Within HLE16, B7N2P3As2 in R3m is found to have a reciprocal of the direction-averaged inverse hole effective mass of 0.372 m₀.
Within rev-vdW-DF2, MgSn2O3 in C2/m (-3% biaxial strain in the (001) plane, other dimensions held) is found to have a reciprocal of the direction-averaged inverse hole effective mass of 0.909 m₀, an E(ε) − E(0) of 15.31 meV atom⁻¹ and an average in-plane normal stress (+ tensile, − compressive) of -4.839 GPa.
Within WC, Cs2TlCl5 in I4mm (-1.5% uniaxial strain along [110]) is found to have a reciprocal of the direction-averaged inverse hole effective mass of 2.546 m₀.
indium disilicate in C2/m was studied in PBEsol (remark: doubtful), where its reciprocal of the direction-averaged inverse hole effective mass equals 1.988 m₀.
FrLiHgS2 in I-4m2 was studied in PBEsol, where its reciprocal of the direction-averaged inverse hole effective mass equals 0.450 m₀, its Voigt–Reuss–Hill shear modulus equals 16.94 GPa, its modulus of elasticity (Hill average) equals 42.46 GPa, its elastic stiffness coefficient c11 equals 62.90 GPa and its elastic stiffness coefficient c12 equals 11.63 GPa.
Within r2SCAN, Fr3KBr4 in Cmmm (remark: doubtful) is found to have a reciprocal of the direction-averaged inverse hole effective mass of 1.437 m₀.
Within r²SCAN+D4+SOC, Al5GaSb5As in P1 is found to have a reciprocal of the direction-averaged inverse hole effective mass of 0.190 m₀.
corundum-type indium(III) oxide (+1.5% shear strain between [0001] and [1-100]) was studied in HSE06 (remark: doubtful), where its reciprocal of the direction-averaged inverse hole effective mass equals 1.498 m₀.
Within r2SCAN, ScZrTaO6 in P-31c is found to have a reciprocal of the direction-averaged inverse hole effective mass of 1.158 m₀, a Voigt–Reuss–Hill shear modulus of 91.37 GPa, a modulus of elasticity (Hill average) of 234.2 GPa, an elastic stiffness coefficient c11 of 360.1 GPa and an elastic stiffness coefficient c12 of 165.3 GPa.
Within TASK, AgYPo2 in Fd-3m is found to have a reciprocal of the direction-averaged inverse hole effective mass of 0.349 m₀.
LiNGeO in R-3 was studied in PBEsol, where its reciprocal of the direction-averaged inverse hole effective mass equals 1.295 m₀.
Cs2LiCoC6N6 in Fm-3m was studied in r2SCAN, where its reciprocal of the direction-averaged inverse hole effective mass equals 3.651 m₀.
Within PBEsol, cadmium tin phosphide chalcopyrite (+2% biaxial strain in the (100) plane, other dimensions held) (remark: doubtful: the gap is so narrow that the bands may be inverted) is found to have a reciprocal of the direction-averaged inverse hole effective mass of 0.058 m₀.
C4H6N4O3S2 in P-1 (at 1 GPa) was studied in r²SCAN+D3(BJ) (remark: doubtful), where its reciprocal of the direction-averaged inverse hole effective mass equals 5.296 m₀.
Within r2SCAN, W3MoO12 in Pmm2 (-0.5% biaxial strain in the (010) plane) (remark: doubtful) is found to have a reciprocal of the direction-averaged inverse hole effective mass of 1.604 m₀.
Within r2SCAN, Sc2VPO8 in Amm2 (remark: doubtful) is found to have a reciprocal of the direction-averaged inverse hole effective mass of 1.957 m₀.
Mg2Cd3S3Se2 in Imm2 (-0.5% uniaxial strain along [001]) was studied in r2SCAN, where its reciprocal of the direction-averaged inverse hole effective mass equals 0.541 m₀, its E(ε) − E(0) equals 0.064 meV atom⁻¹ and its σ (uniaxial, tension positive) equals -0.124 GPa.
IrSbP in P2_1/c (+1.6% biaxial strain in the (001) plane, other dimensions held) was studied in TASK (remark: doubtful), where its reciprocal of the direction-averaged inverse hole effective mass equals 0.298 m₀.
Within r2SCAN, CsTiSe2 in C2/c (remark: doubtful) is found to have a reciprocal of the direction-averaged inverse hole effective mass of 4.001 m₀.
Within r²SCAN+D3(BJ), C14H12O8S4 in P-1 (+2.4% uniaxial strain along [100]) is found to have a reciprocal of the direction-averaged inverse hole effective mass of 2.251 m₀, an E(ε) − E(0) of 0.217 meV atom⁻¹ and a σ (uniaxial, tension positive) of 0.308 GPa.
Within vdW-DF2, Zn6MnO8 in Fm-3m is found to have a reciprocal of the direction-averaged inverse hole effective mass of 0.952 m₀ and a maximum spin magnetic moment on a single atom of 2.693 μB.
Within PBEsol, Na3Mn2BiO6 in C2 (remark: doubtful) is found to have a reciprocal of the direction-averaged inverse hole effective mass of 1.833 m₀.
Within LDA, ordered Al0.5Ga1.5O3 in R3 (+1% biaxial strain in the (0001) plane) is found to have a reciprocal of the direction-averaged inverse hole effective mass of 1.514 m₀.
Within rVV10, C10H22Cl4Se2Sn in C2/c (at 2 GPa) (remark: doubtful) is found to have a reciprocal of the direction-averaged inverse hole effective mass of 4.444 m₀.